DFT results

## hexagonal CdH$_2$O$_2$, sheet, thickness of 3 layers
r2SCAN meta-GGA results
E$_{vac}$ − E$_{VBM}$: 4.49 eV

## In$_3$Ga$_2$P$_3$As$_2$(010) [Cm], 8.3 Å slab
DFT (PBE) results
E$_{vac}$ − E$_{VBM}$: 5.10 eV

## B$_4$N$_3$P(11$\bar{2}$0) [P3m1], 4.0 Å slab
DFT (PBEsol) results
E$_{vac}$ − E$_{VBM}$: 5.10 eV

## BaAg$_2$TiS$_4$(010) [I222], 10.5 Å slab
DFT-LDA results
E$_{vac}$ − E$_{VBM}$: 5.65 eV

## GaAl$_2$As$_3$(11$\bar{2}$0) [P3m1], 10.0 Å slab
r2SCAN+D4 results
E$_{vac}$ − E$_{VBM}$: 5.47 eV

## Mg3ZnO4 [R-3m], (11-20) surface, 6.0 Å film
vdW-DF-C09 results
E$_{vac}$ − E$_{VBM}$: 4.57 eV

## ordered GaP$_{0.4}$As$_{0.6}$(11$\bar{2}$0) [R3m], 7.9 Å slab
DFT (PBE) results
E$_{vac}$ − E$_{VBM}$: 4.99 eV

## B1 magnesium selenide(110), 9.7 Å slab
DFT (PBEsol) results
E$_{vac}$ − E$_{VBM}$: 4.80 eV

## I-Cu2WS4 [I-42m], sheet, 4 layers
r2SCAN+D3(BJ) results
E$_{vac}$ − E$_{VBM}$: 5.88 eV

## ordered Si$_{0.5}$Ge$_{0.25}$Sn$_{0.25}$(11$\bar{2}$0) [P3m1], film thickness: 6.2 Å, termination: H
r2SCAN meta-GGA results
E$_{vac}$ − E$_{VBM}$: 5.22 eV

## monoclinic sodium hydroxide(010) [P2$_1$/m], 5.1 Å slab
DFT (PBEsol) results
E$_{vac}$ − E$_{VBM}$: 4.24 eV

## Mo$_2$NbReS$_8$, sheet
DFT-LDA results
E$_{vac}$ − E$_{VBM}$: 6.12 eV

## 1T-HfSe2 [P-3m1], sheet, 4 layers
HSE06 hybrid DFT results
E$_{vac}$ − E$_{VBM}$: 5.96 eV

## triarsenic acid [P$\bar{1}$], sheet, 1L
HSE06@PBE results
E$_{vac}$ − E$_{VBM}$: 9.17 eV

## alpha-arsenic triselenide, sheet, thickness of 3 layers
PBE0@PBE results
E$_{vac}$ − E$_{VBM}$: 6.19 eV

## scheelite-type lead tungstate(001) [I4$_1$/a], 11.6 Å slab
HSE06@PBE results
remark: doubtful: the step to a band edge, which was taken from another method's bands, may not hold here
E$_{vac}$ − E$_{VBM}$: 7.58 eV

## indium(I) chloride(001) [Cmcm], 6.7 Å slab
HSE06@PBE results
E$_{vac}$ − E$_{VBM}$: 5.66 eV

## orthorhombic MgSiN2 [Pna21], (010) surface, 16.2 Å film
PBE+D3(BJ) results
E$_{vac}$ − E$_{VBM}$: 5.62 eV

## α-quartz silica(0001) [P3$_1$21], 7.3 Å slab
DFT (PBEsol) results
E$_{vac}$ − E$_{VBM}$: 8.50 eV
experiment: SiO2 (amorphous): ionisation energy 9.4 eV

## Cd3SSeTe(1 0 0) surface [Imm2, orthorhombic], 4.4 Å thin film
DFT (PBEsol) results
E$_{vac}$ − E$_{VBM}$: 5.43 eV

## ordered In$_{0.75}$Ga$_{0.25}$Te(100) [I$\bar{4}$2m], 12.4 Å slab
DFT-LDA results
E$_{vac}$ − E$_{VBM}$: 4.88 eV

## Ga$_2$AlP$_2$As(11$\bar{2}$0) [P3m1], 3.9 Å slab
PBE+D3 results
E$_{vac}$ − E$_{VBM}$: 5.50 eV

## lanthanum copper oxytelluride(100) [P4/nmm], 8.4 Å slab
DFT (PBE) results
E$_{vac}$ − E$_{VBM}$: 3.16 eV

## ordered Ge$_{0.25}$Si$_{0.75}$(11$\bar{2}$0) [P3m1], film thickness: 7.7 Å, termination: H
r2SCAN meta-GGA results
E$_{vac}$ − E$_{VBM}$: 5.00 eV

## SnGe$_5$(11$\bar{2}$0) [P3m1], film thickness: 4.2 Å, termination: H
DFT (PBE) results
E$_{vac}$ − E$_{VBM}$: 4.97 eV

## Mg5S4Te [R-3m], (11-20) surface, 5.7 Å film
RPBE results
E$_{vac}$ − E$_{VBM}$: 3.98 eV

## tetragonal strontium tungstate(001), 5.9 Å slab
DFT-LDA results
E$_{vac}$ − E$_{VBM}$: 7.03 eV

## GaB$_2$N$_2$As(010) [Cm], 6.0 Å slab
PBE+D3(BJ) results
remark: doubtful: the cells may differ in a second way, such as a distortion that only some of them made, so their differences needn't come from the stated change
E$_{vac}$ − E$_{VBM}$: 5.23 eV

## PtSSe, sheet
DFT-LDA results
remark: doubtful
E$_{vac}$ − E$_{VBM}$: 6.52 eV

## GaAl3As3Bi [R3m], (11-20) surface, 10.3 Å film
HSE06 hybrid DFT results
E$_{vac}$ − E$_{VBM}$: 5.00 eV

## sodium zinc antimonide(100) [P4/nmm], 8.8 Å slab
DFT (PBEsol) results
E$_{vac}$ − E$_{VBM}$: 3.41 eV

## gallium(III) sulfide(100) [Imm2], 7.3 Å slab
PBEsol+D3 results
E$_{vac}$ − E$_{VBM}$: 6.20 eV